Computed values

Ag(0.8% Sc) with Σ5(310) grain boundaries and 25 nm grain size
functional: PBE saddles and defect formation energies, linear in coverage
activation energy of silver at the annealed coverage: 0.820 eV

Ag with 1% Si, 200 nm grains and Σ5(310) boundaries
functional: VASP (PBEsol) with Borisov's relation
activation energy of silver at the annealed coverage: 0.576 eV
segregation energy: -0.427 eV

Ag(0.18% Ca) with Σ5(310) grain boundaries and 80 nm grain size
functional: PBE saddles and defect formation energies, linear in coverage
activation energy of silver at the annealed coverage: 1.02 eV

Ag(0.6% Sn) with Σ5(310) grain boundaries and 25 nm grain size
functional: VASP (PBEsol) with Borisov's relation
activation energy of silver at the annealed coverage: 0.335 eV
solute left in the grains: 0.546 at%
segregation energy: -0.178 eV

Ag–0.12% Sn with a grain size of 80 nm and Σ5(100) twist grain boundaries
functional: VASP (PBEsol) with Borisov's relation
activation energy of silver at the annealed coverage: 0.581 eV
solute left in the grains: 0.120 at%
segregation energy: -0.0580 eV